{"compound": "Rb4NaInLi2Te4", "space_group": "I-42m", "method": "PBEsol", "bulk modulus [GPa]": 18}
{"compound": "La4SbP2Se", "space_group": "P2/m", "method": "HSE06", "bulk modulus [GPa]": 71}
{"compound": "AuScO2", "space_group": "R-3m", "method": "HSE06", "bulk modulus [GPa]": 148}
{"compound": "Sc2Zr3Co2", "space_group": "C2/m", "method": "PBEsol", "bulk modulus [GPa]": 100}